C4H3AgN2O in No. 14 by r2SCAN+rVV10 (remark: without LO-TO splitting) => highest optical phonon frequency at Γ 3221 cm-1
BaSe2 in No. 15 by r2SCAN+rVV10 (remark: without LO-TO splitting) => highest optical phonon frequency at Γ 235 cm-1
Mg3MnO2(BO3)2 in No. 12 by r2SCAN+U (remark: without LO-TO splitting) => highest optical phonon frequency at Γ 1449 cm-1
NbFe6Ge6 in No. 191 by r²SCAN (remark: without LO-TO splitting) => highest optical phonon frequency at Γ 337 cm-1
Cd2ZrF8·6H2O in No. 15 by r2SCAN+rVV10 (remark: without LO-TO splitting) => highest optical phonon frequency at Γ 3478 cm-1
C10H24CdCl2N4S2 in No. 2 by r2SCAN+rVV10 (remark: without LO-TO splitting) => highest optical phonon frequency at Γ 3361 cm-1
Mo5B3 in No. 140 by r²SCAN (remark: without LO-TO splitting) => highest optical phonon frequency at Γ 630 cm-1
Ca2La3Sb3O14 in No. 166 by r²SCAN (remark: without LO-TO splitting) => highest optical phonon frequency at Γ 741 cm-1
YAu2 in I4/mmm by r²SCAN (remark: without LO-TO splitting) => highest optical phonon frequency at Γ 166 cm-1
orthorhombic CsPbCl3 in Pnma by r2SCAN+rVV10 (remark: without LO-TO splitting) => highest optical phonon frequency at Γ 251 cm-1
GaCrSe3 in No. 36 by r2SCAN+rVV10 (remark: without LO-TO splitting) => highest optical phonon frequency at Γ 290 cm-1
AuAlSe2 in No. 72 by r2SCAN+rVV10 (remark: without LO-TO splitting) => highest optical phonon frequency at Γ 426 cm-1
ZnB2O4 in No. 15 by r²SCAN (remark: without LO-TO splitting) => highest optical phonon frequency at Γ 1135 cm-1
Bi2ZnSnO6 in No. 14 by r²SCAN (remark: without LO-TO splitting) => highest optical phonon frequency at Γ 599 cm-1
Ba5Sb2OS in No. 123 by r2SCAN+rVV10 (remark: has imaginary modes; without LO-TO splitting) => highest optical phonon frequency at Γ 261 cm-1
MgMo2O4 in No. 227 by PBEsol+U (remark: without LO-TO splitting) => highest optical phonon frequency at Γ 603 cm-1
Mg2TeO5 in C2/c by r²SCAN (remark: without LO-TO splitting) => highest optical phonon frequency at Γ 768 cm-1
CaRh2O4 in Fd-3m by r²SCAN (remark: without LO-TO splitting) => highest optical phonon frequency at Γ 623 cm-1
orthorhombic NaClO4 in No. 63 by r²SCAN (remark: without LO-TO splitting) => highest optical phonon frequency at Γ 1161 cm-1
BaAg4Se3 in No. 63 by r²SCAN (remark: without LO-TO splitting) => highest optical phonon frequency at Γ 184 cm-1
Ta2O5 in C2/m by r2SCAN+rVV10 (remark: without LO-TO splitting) => highest optical phonon frequency at Γ 1013 cm-1
SrMg3TiN4 in No. 8 by r²SCAN (remark: without LO-TO splitting) => highest optical phonon frequency at Γ 771 cm-1
Ca2YRuO6 in No. 14 by r²SCAN (remark: without LO-TO splitting) => highest optical phonon frequency at Γ 738 cm-1
PdCuAsO in P4/nmm by r²SCAN (remark: without LO-TO splitting) => highest optical phonon frequency at Γ 525 cm-1
Sr5NbN4F2 in Amm2 by r²SCAN (remark: has imaginary modes; without LO-TO splitting) => highest optical phonon frequency at Γ 758 cm-1
SrZnV2O7 in No. 14 by r²SCAN (remark: without LO-TO splitting) => highest optical phonon frequency at Γ 964 cm-1
monoclinic SiP2O7 in P21/c by r²SCAN (remark: without LO-TO splitting) => highest optical phonon frequency at Γ 1304 cm-1; vs experimental value: SiP2O7 (cubic, Pa-3): highest zone-centre phonon = 1234 cm⁻¹ (polycrystal, Ag mode, Raman spectroscopy)
GaVO4 in No. 63 by r²SCAN (remark: without LO-TO splitting) => highest optical phonon frequency at Γ 963 cm-1
ordered W0.875Mo0.125 in No. 229 by r²SCAN (remark: without LO-TO splitting) => highest optical phonon frequency at Γ 249 cm-1
Ca2MgBiSb in Cmc21 by r2SCAN+rVV10 (remark: without LO-TO splitting) => highest optical phonon frequency at Γ 263 cm-1
TlSbO3 in No. 163 by r2SCAN+rVV10 (remark: without LO-TO splitting) => highest optical phonon frequency at Γ 663 cm-1
Ag2Rh2TiS6 in No. 12 by r²SCAN (remark: has imaginary modes; without LO-TO splitting) => highest optical phonon frequency at Γ 336 cm-1